Calculated properties

| crystal | space group | case | functional | remark | result |
|---|---|---|---|---|---|
| asymmetric Σ75 boundary between bcc W grains with (3 -4 0) and (2 -11 10) boundary planes, misorientation 52.2°, with an interstitial C atom | - | stability rank 17 (of 135 sites, from the most stable down) by ML interatomic potential, 0.66 solute atoms per nm² of area | PBEsol | not checked against measurements | segregation energy E_seg, referenced to the lowest-energy site in bulk W (negative means segregation is favorable) -2.26 eV |
| HfO2/SiO2 on Si0.75Ge0.25(001) strained to Si | - | mean line of the regular Si atoms inside the amorphous SiO2 on the channel's upper face in a stack | r2SCAN ΔSCF on HSE06 geometries | one small model of the interface; the alloy is an ordered stand-in; includes this model's interface dipole | E_VBM(Si0.75Ge0.25) − E_CL(Si 2p), calibrated to one measured line 103.36 eV |
| amorphous 2:1:2 indium-gallium-zinc oxide | - | Ga atom (bonded to 5 O; 2.77 Å from the defect) at interstitial H (charge -1; as a hydroxyl; nearest metals Zn at 2.4 Å, Ga at 2.5 Å, Ga at 2.6 Å, In at 2.8 Å and Ga at 2.8 Å) | r²SCAN | such values missed their lab check; a learned potential made the glass; the structure isn't a minimum in HSE06; it may ionize in a larger cell; metals trap two of the electrons, and in HSE06 such forms are almost never as stable as charge +1; includes a lasting rearrangement of the glass | C_Q(⁷¹Ga) 7.8 MHz; asymmetry parameter of the nuclear quadrupole interaction 0.31 |
| amorphous Al2O3 on amorphous In3GaZn2O8 | - | Zn atom (bonded to 4 O at 1.90 to 2.29 Å; 2.2 Å from the defect's centre; 3.3 Å into the amorphous In3GaZn2O8 from the interface) at an O vacancy (charge +2; 2.8 Å into the amorphous In3GaZn2O8 from the interface) in a stack | HSE06 ΔSCF | atoms' shifts narrowly missed their lab check; one small model of the interface; includes a wider rearrangement of the stack; atoms move off their sites | Zn 2p BE shift (reference: mean peak position inside the amorphous In3GaZn2O8, defect absent) 1.09 eV |
| C40-TaSi2(0001)/O (6.7 nm⁻²)/C40-TaSi2(0001) structure | - | lower layer first, close-packed rows parallel | PBEsol | the same calculation in r2SCAN missed its lab check; an idealized interface; the parted faces rebuild; a lower structure may exist | work of separation for the easiest cleavage plane 2.23 J/m^2 |
| CCHCHCHCC adsorbed on the Al/Sc-terminated Al3Sc(111) surface | - | - | rev-vdW-DF2 | this method missed its lab check | formation energy ΔE_f with respect to gaseous CH4 and H2 7.89 eV |
| anatase TiO2 | I4_1/amd | Fe incorporated on the Ti sublattice (FeTi), charge +2, spin 2, about Cs symmetry, nucleus: O with 3 Ti at 1.91 to 2.00 Å, 4.28 Å from the atom with the most spin, mean of 2 alike | PBEsol on HSE06 geometries | a lower, rearranged state exists | isotropic ¹⁷O hyperfine constant A_iso -1.27 MHz; electron–nuclear dipolar coupling constant T for ¹⁷O (A∥ = A_iso + 2T) -1.86 MHz; ¹⁷O quadrupole coupling constant -0.90 MHz; net unpaired spin inside the atomic Voronoi polyhedron 0.045 electrons |
| atomic O adsorbed on α-quartz SiO2(10-10) with 7.6 vicinal silanols per nm² | - | coverage 0.76 per nm² | r2SCAN+rVV10 | at best metastable, as a reacted form is lower in r2SCAN+rVV10; a bond of the surface opens | adsorbate net charge from Bader analysis -0.86 e; vacuum level shift upon adsorption -0.04 eV; size of the Hirshfeld-partitioned spin moment on the adsorbed species 0.00 Bohr magnetons |